First-principles data

At the r²SCAN level, a Ga atom (bonded to 5 O; 3.78 Å from the defect) at an O vacancy (charge 0; the missing O was bonded to 2 In and 1 Ga; nearest metals Ga at 1.6 Å, In at 1.8 Å, In at 1.9 Å, In at 3.1 Å and Ga at 3.3 Å) in amorphous mixed oxide of indium, gallium and zinc in the atomic proportions 4:2:3 (remark: such values missed their lab check; a learned potential made the glass) shows a C_Q (e²qQ/h) of ⁷¹Ga of -21.1 MHz and a quadrupole asymmetry parameter η of 0.70.

At the LAK on r2SCAN geometries level, a Ga atom (bonded to 6 O at 1.87 to 2.13 Å) in a-Ga2O3 (defect-free, quenched sample 4) (remark: such values missed their lab check; a learned potential made the glass) shows a C_Q (e²qQ/h) of ⁷¹Ga of -12.9 MHz.

According to HSE06 on r2SCAN geometries, a Ga atom (bonded to 4 O; 3.49 Å from the defect) at an O vacancy holding two H (charge +2; as one H on metal and a hydroxyl; the missing O was bonded to 2 Ga and 1 Zn; nearest metals Ga at 1.8 Å, Ga at 1.9 Å, Zn at 2.1 Å, Ga at 2.5 Å and Ga at 3.7 Å) in amorphous In-Ga-Zn oxide (In:Ga:Zn = 2:1:1) (remark: such values missed their lab check; a learned potential made the glass) has a C_Q (e²qQ/h) of ⁷¹Ga of -16.0 MHz.

At the r²SCAN level, a Ga atom (bonded to 4 O at 1.84 to 1.88 Å) in low-density amorphous InGaZnO4 (5.53 g/cm³) (defect-free, quenched sample 4) (remark: such values missed their lab check; a learned potential made the glass) shows a C_Q (e²qQ/h) of ⁷¹Ga of -13.0 MHz and a quadrupole asymmetry parameter η of 0.54.

At the r²SCAN level, a Ga atom (bonded to 4 O; 2.98 Å from the defect) at interstitial H (charge -1; as a hydroxyl; nearest metals Zn at 2.5 Å, Zn at 2.6 Å, In at 2.7 Å, Ga at 3.0 Å and Zn at 3.0 Å) in amorphous mixed oxide of indium, gallium and zinc in the atomic proportions 1:3:6 (remark: such values missed their lab check; a learned potential made the glass; it may ionize in a larger cell; metals trap two of the electrons, and in HSE06 such forms are almost never as stable as charge +1; includes a lasting rearrangement of the glass) shows a C_Q (e²qQ/h) of ⁷¹Ga of 19.5 MHz and a quadrupole asymmetry parameter η of 0.34.

At the r²SCAN level, a Ga atom (bonded to 4 O; 3.43 Å from the defect) at an O vacancy (charge 0; the missing O was bonded to 1 In and 2 Ga; nearest metals Ga at 1.4 Å, Ga at 2.0 Å, In at 2.1 Å, Ga at 3.4 Å and Ga at 3.4 Å) in a-InGaO (In:Ga = 1:2) (remark: such values missed their lab check; a learned potential made the glass) shows a C_Q (e²qQ/h) of ⁷¹Ga of -16.4 MHz and a quadrupole asymmetry parameter η of 0.44.

At the r²SCAN level, a Ga atom (with a share of the trapped electrons; neighbours O at 1.88, 1.97, 2.16 and 2.35 Å; nearest metal Zn at 2.65 Å; 1.62 Å from the defect) at an O vacancy (charge 0; the missing O was bonded to 1 In, 1 Ga and 1 Zn; nearest metals Ga at 1.6 Å, Zn at 1.6 Å, In at 2.0 Å, In at 3.5 Å and Ga at 3.6 Å) in amorphous mixed oxide of indium, gallium and zinc in the atomic proportions 2:1:2 (remark: such values missed their lab check; a learned potential made the glass; the sign means little, as η is near 1) shows a C_Q (e²qQ/h) of ⁷¹Ga of 22.1 MHz and a quadrupole asymmetry parameter η of 0.96.

According to LAK on r2SCAN geometries, a Ga atom (bonded to 4 O at 1.81 to 1.93 Å) in amorphous In-Ga oxide (In:Ga = 1:1) (defect-free, quenched sample 3) (remark: such values missed their lab check; a learned potential made the glass) has a C_Q (e²qQ/h) of ⁷¹Ga of -18.2 MHz.